First-principles data

Calculations on VAg (No. 129) (using the TiAg cell parameters) with DFT-PBEsol yield a density of states within about 0.2 eV of the Fermi level of 1.128 states/eV per atom, a spin polarisation near the Fermi level of 48.76 % and a largest spin moment on one atom of 0.839 μB.
Calculations on SrLi<sub>2</sub>O<sub>2</sub> (No. 141) with BEEF-vdW yield a shear modulus (Hill average) of 37.49 GPa, a Young's modulus (Hill average) of 93.98 GPa, an elastic constant C11 of 103.1 GPa, an elastic constant C12 of 20.25 GPa and an elastic constant C13 of 49.57 GPa.